Simulation summary

r2SCAN run on Y3RhSi3 (space group #12) finished: shear elastic modulus = 70.3 GPa, Young's modulus = 172 GPa, Poisson's ratio = 0.22, density = 5.32 g/cm³, bulk modulus of elasticity = 104 GPa, Ranganathan–Ostoja-Starzewski anisotropy index = 0.13